gaseous SiMe3(iPr) / PBE0-D3(BJ) / dipole moment 0.13 D / HOMO energy -7.50 eV / calculated HOMO-LUMO gap 7.26 eV / zero-point energy 536.4 kJ/mol / standard entropy at 298 K 430 J/(mol K) / harmonic wavenumber of the strongest infrared band 852 cm-1
N2 on N/Ti-terminated TiN(100) / r2SCAN+rVV10//rev-vdW-DF2 (remark: the same calculation in rev-vdW-DF2 missed its lab check on binding energies) / harmonic free energy of adsorption at 10 Pa (200 °C) 0.52 eV / harmonic free energy of adsorption at 10 Pa (300 °C) 0.73 eV / harmonic free energy of adsorption at 10 Pa (400 °C) 0.94 eV